{"compound": "AuAl2", "space_group": "Fm-3m", "system": "Au_i, in an open site, not as a dumbbell, lowest such form found", "method": "r2SCAN + dilute-defect thermodynamics", "remark": "not checked against measurements", "E_f^eff (300 °C, stoichiometric) [eV]": 1.48, "apparent defect formation energy at 300 °C, 0.2 at.% excess Al [eV]": 2.42, "apparent defect formation energy at 300 °C, 0.2 at.% excess Au [eV]": 0.54}
{"compound": "wurtzite AlN with Cr on 4.17% of the cation sites", "system": "stress-free, one quasi-random Al46Cr2N48 cell", "method": "r2SCAN+rVV10", "mean Z* of Al normal to the c axis [e]": 2.55, "average Born effective charge of Al, ∥ c [e]": 2.70, "mean Z* of Cr normal to the c axis [e]": 2.36, "average Born effective charge of Cr, ∥ c [e]": 2.45, "mean Z* of N normal to the c axis [e]": -2.54, "average Born effective charge of N, ∥ c [e]": -2.69}
{"compound": "a-SiO2 with an OH site density of 4.1 sites/nm²", "system": "reaction C4H7O2* + H* → C3H8 + CO2* at a full inhibitor layer of butanoic acid (bound by nPrCOOH + OH* → C4H7O2* + H2O; 3.4 per nm²), 1.45 nm² cell", "method": "transition-state theory on ωB97M-V//r2SCAN+rVV10", "remark": "r2SCAN+rVV10 missed its lab check on layers' densities and losses; a higher saddle may lie on the way; one patch of a glass that a learned potential made; the loss may only thin the layer; the slab has a lower form; with estimated vibrations", "log10 of the net turnover frequency in s⁻¹ at 150 °C, neglecting competing reactions": -31.9, "log10 of the net turnover frequency in s⁻¹ at 250 °C, neglecting competing reactions": -23.2, "log10 of the net turnover frequency in s⁻¹ at 350 °C, neglecting competing reactions": -17.3, "log10 of the net turnover frequency in s⁻¹ at 450 °C, neglecting competing reactions": -13.1}
{"compound": "gas-phase reaction PEt3 + H2O → PEt2(OH) + C2H6", "method": "transition-state theory on ωB97M(2)//PBE0-D3(BJ)", "remark": "not checked against measurements; the barrier from the reactants' complex may be much higher", "lg(k′/s⁻¹) at 200 °C and 100 Pa coreactant partial pressure, pseudo-first-order": -31.8, "lg(k′/s⁻¹) at 300 °C and 100 Pa coreactant partial pressure, pseudo-first-order": -25.8, "lg(k′/s⁻¹) at 400 °C and 100 Pa coreactant partial pressure, pseudo-first-order": -21.5}
{"compound": "decomposition of surface-bound SiIN(CH3)2 to surface-bound N(CH3)2 and SiI on silicon-terminated tetragonal MoSi2(112)", "method": "harmonic transition-state theory on r2SCAN+rVV10//rev-vdW-DF2", "remark": "the same calculation in rev-vdW-DF2 missed its lab check on barriers", "log10 of the forward rate constant in s⁻¹ at 200 °C": 11.1, "log10 of the forward rate constant in s⁻¹ at 300 °C": 11.4, "log10 of the forward rate constant in s⁻¹ at 400 °C": 11.7}
{"compound": "(110) NiAl with 9.7 F nm⁻² on its terrace", "system": "etch step *AlF2 + *F → AlF3(g) (the Al is an adatom, and takes F from the terrace), 0.92 nm² cell", "method": "r2SCAN+rVV10", "remark": "not checked against measurements", "reaction energy to the most stable adsorbed product state found [eV]": -0.99}
{"compound": "4H-SiC", "space_group": "P63mc", "system": "Nb_C, 4H polytype, quasi-cubic (k) C site, charge +1, Nb relaxed off the site, no free-carrier scattering, 1e20 defects/cm³, averaged over directions", "method": "PBEsol (partly with r2SCAN force constants) + T-matrix and Boltzmann transport", "remark": "the same calculation in r2SCAN missed its lab check on dopants that give free carriers; the defect's scattering is probably a little low; from a small supercell, whose images affect the defect strongly", "lattice thermal conductivity (T = 300 K, boundary mean free path Λb = 20 nm) [W/m-K]": 19.5, "lattice thermal conductivity (T = 300 K, boundary mean free path Λb = 100 nm) [W/m-K]": 34.2, "lattice thermal conductivity (T = 300 K, boundary mean free path Λb = 1000 nm) [W/m-K]": 53.7}
{"compound": "amorphous In-Ga-Zn oxide (In:Ga:Zn = 3:1:2)", "system": "O atom (bonded to 2 In and 2 Zn at 1.90 to 2.18 Å), defect-free, quenched sample 6", "method": "r²SCAN", "remark": "such values missed their lab check; a learned potential made the glass; the sign means little, as η is near 1", "nuclear quadrupole coupling constant C_Q of ¹⁷O [MHz]": -2.27, "asymmetry parameter η of the electric field gradient tensor": 0.95}